DFT results

| Crystal | Case | Method | Remark | Result |
|---|---|---|---|---|
| reaction CNH* → NH* + C* on Al-terminated D023-ZrAl3(110) | - | RPBE//rev-vdW-DF2 | - | activation barrier relative to the adsorbed reactant 0.48 eV |
| Al(CH3)Cl2* → AlCl2* + CH3* on Al-terminated NiAl(100) | - | rev-vdW-DF2 | this method missed its lab check | activation barrier relative to the adsorbed reactant 0.62 eV; E_TS − E(gas-phase reactant) -1.96 eV |
| reaction of adsorbed cyclopentadienyl to give adsorbed CHCHCHCHCH on the (100) surface of rhodium | - | r2SCAN+rVV10//rev-vdW-DF2 | the same calculation in rev-vdW-DF2 missed its lab check | activation barrier relative to the adsorbed reactant 1.01 eV |
| C–SiCl bond scission in cyclo[CH(SiCl)CHCHCHCH]* giving (Cp)* + SiCl* on Sc/Si-terminated ScSi(010) (lattice axes c < a < b) | - | rev-vdW-DF2 | this method missed its lab check; the path may rise further; only an estimate, as no saddle converged | activation barrier relative to the adsorbed reactant 0.21 eV |
| the reaction CH3NH2* → CH3NH* + H* on Mo/Si-terminated tetragonal MoSi2(110) | - | r2SCAN+rVV10//rev-vdW-DF2 | the same calculation in rev-vdW-DF2 missed its lab check | activation barrier relative to the adsorbed reactant 1.55 eV; E_TS − E(gas-phase reactant) 0.13 eV |
| elementary step MoOCl4* → MoCl4* + O* on Al-covered Mo(321) with 5.4 preadsorbed Al atoms per nm² | 1.11 nm² surface supercell | rev-vdW-DF2 | this method missed its lab check on clean surfaces' barriers; an adsorbed state may be short-lived; it may split as it lands | activation barrier relative to the adsorbed reactant 0.44 eV |
| reaction Ti(N(CH3)2)2Cl2* → Ti(N(CH3)2)Cl2* + N(CH3)2* on Al-terminated Al3Ti(110) precovered with 17.1 H per nm² | 1.4 nm² surface supercell | r2SCAN+rVV10//rev-vdW-DF2 | the same calculation in rev-vdW-DF2 missed its lab check on clean surfaces' barriers; the layer rearranges into a higher form than its reference, and a lower one may exist; the search may have missed a lower arrangement of the layer | activation barrier relative to the adsorbed reactant 0.68 eV; E_TS − E(gas-phase reactant) -0.86 eV; change in transition-state energy from the clean surface, with both energies relative to the gas 0.74 eV |
| surface reaction Ru(CO)4(ads) → Ru(CO)3(ads) + CO(ads) on NH-covered Ru(0001) (7.9 NH per nm²) | 1.02 nm² surface supercell | RPBE//rev-vdW-DF2 | a ligand is bound by another atom than usual; the layer rearranges into a higher form than its reference, and a lower one may exist; the top lies below the separated reactants or products | activation barrier relative to the adsorbed reactant -0.29 eV |
| surface reaction CH3CH2CH3_ads → CH3CHCH3_ads + H_ads on Ti5Si3(0001), Si/Ti termination | - | r2SCAN+rVV10//rev-vdW-DF2 | the same calculation in rev-vdW-DF2 missed its lab check; run without spin, with rev-vdW-DF2's change with spin added; the program warned about an electronic state | activation barrier relative to the adsorbed reactant 0.35 eV; E_TS − E(gas-phase reactant) -0.20 eV |
| reaction Ir(acac)(CO)2* → Ir(acac)(CO)* + CO* on Ir(211) precovered with 1.6 acac per nm² | 1.82 nm² cell, acac: acetylacetonate | optB88-vdW//rev-vdW-DF2 | the same calculation in rev-vdW-DF2 missed its lab check on clean surfaces' barriers; the layer rearranges into a higher form than its reference, and a lower one may exist; the layer has a lower arrangement that the search missed; the search may have missed a lower arrangement of the layer; the top lies below the separated reactants or products | activation barrier relative to the adsorbed reactant -0.01 eV |
| CH3OH* scission to CH3O* + H* on Si-terminated ZrSi2 (021) (axis convention c < a < b) | - | rev-vdW-DF2 | this method missed its lab check | activation barrier relative to the adsorbed reactant 0.36 eV; E_TS − E(gas-phase reactant) -0.38 eV |
| Ta(CH3)3Cl2(ads) → Ta(CH3)2Cl2(ads) + CH3(ads) on TaSi2(10-12) (Si termination, H precoverage 13.8 nm⁻²) | 1.53 nm² surface supercell | rev-vdW-DF2 | this method missed its lab check on clean surfaces' barriers; the surface itself rearranges | activation barrier relative to the adsorbed reactant 0.93 eV; E_TS − E(gas-phase reactant) 0.34 eV |
| dissociation of adsorbed CH2N into adsorbed HCN and H on Pt(111) | - | rev-vdW-DF2 | this method missed its lab check | activation barrier relative to the adsorbed reactant 1.16 eV |
| reaction Ti(CH3C(CH3)O)* → Ti* + CH3C(CH3)O* on Si/Ti-terminated C54-TiSi2(131) (axes a < b < c) | - | rev-vdW-DF2 | this method missed its lab check | activation barrier relative to the adsorbed reactant 1.31 eV |
| reaction Ti(N(CH3)2)3Cp(NH)* → Ti(N(CH3)2)3(Cp)* + NH* on N/Ti-terminated TiN(100) | - | RPBE//rev-vdW-DF2 | a much lower path may exist | activation barrier relative to the adsorbed reactant 1.01 eV |
| the reaction SiCl2* → SiCl* + Cl* on Si-terminated Mo3Si(110) precovered with 4.4 Cl per nm² | 1.35 nm² cell | r2SCAN+rVV10//rev-vdW-DF2 | the same calculation in rev-vdW-DF2 missed its lab check on clean surfaces' barriers | activation barrier relative to the adsorbed reactant 0.54 eV; activation energy of the reverse reaction from the separately adsorbed products 0.65 eV; change in transition-state energy from the clean surface, with both energies relative to the gas -0.14 eV |
| adsorbed-state dissociation Al(N(CH3)2)F2* → AlF2* + N(CH3)2* on RuAl(110) terminated by both Al and Ru | - | optB88-vdW//rev-vdW-DF2 | the same calculation in rev-vdW-DF2 missed its lab check | activation barrier relative to the adsorbed reactant 0.61 eV; E_TS − E(gas-phase reactant) -1.74 eV |
| the reaction SiHCl3* → SiHCl2* + Cl* on Si-terminated tetragonal WSi2(112) precovered with 12.9 O per nm² | 1.24 nm² cell | rev-vdW-DF2 | this method missed its lab check on clean surfaces' barriers; the surface itself rearranges; may include a further rebuilding of the surface; the barrier may be too low, as DFT didn't follow the whole path | activation barrier relative to the adsorbed reactant 1.39 eV; activation energy of the reverse reaction from the separately adsorbed products 1.88 eV; E_TS − E(gas-phase reactant) 0.88 eV |
| the reaction W(cyclo[CCHCHCHCHCH])* → W* + cyclo[CCHCHCHCHCH]* on W(110) | - | rev-vdW-DF2 | this method missed its lab check; an adsorbate's ring lies on the surface, and has nearly left its metal | activation barrier relative to the adsorbed reactant 0.81 eV |
| decomposition AlH(CH3)2I* → AlH(CH3)I* + CH3* on CuAl(001) in its η2 phase (Al/Cu-terminated, axes b < c < a) | - | optB88-vdW//rev-vdW-DF2 | the same calculation in rev-vdW-DF2 missed its lab check; the saddle is mainly another motion than the bond's breaking | activation barrier relative to the adsorbed reactant 0.82 eV |
| dissociation step *CH2NH2 → *CH2 + *NH2 on the (110) facet of CoSi2 terminated by both Co and Si | - | rev-vdW-DF2 | this method missed its lab check | activation barrier relative to the adsorbed reactant 1.02 eV |
| the reaction Ni(iPr-amd)2* → Ni(CH3CH(CH3)NC(CH2)NCH(CH3)CH3)(iPr-amd)* + H* on Ni/Si-terminated NiSi(111) precovered with 2.6 H per nm² | 1.54 nm² cell, iPr-amd: N,N'-diisopropylacetamidinate | r2SCAN+rVV10//rev-vdW-DF2 | the same calculation in rev-vdW-DF2 missed its lab check on clean surfaces' barriers; the layer rearranges into a higher form than its reference, and a lower one may exist; the barrier may be far too high, as the path may not begin at the reactant's lowest pose | activation barrier relative to the adsorbed reactant 1.75 eV |
| reaction Mo(N(CH3)2)4* → Mo(CH3NCH2)(N(CH3)2)3* + H* on Si-terminated Mo5Si3(110) | - | RPBE//rev-vdW-DF2 | - | activation barrier relative to the adsorbed reactant 1.17 eV; E_TS − E(gas-phase reactant) 1.19 eV |
| the reaction Mo(NH2)(HI)I3* → Mo(NH2)I3* + HI* on Mo/N-terminated β-Mo2N(001) | - | RPBE//rev-vdW-DF2 | the program warned about an electronic state; only an estimate, as no saddle converged | activation barrier relative to the adsorbed reactant 0.06 eV |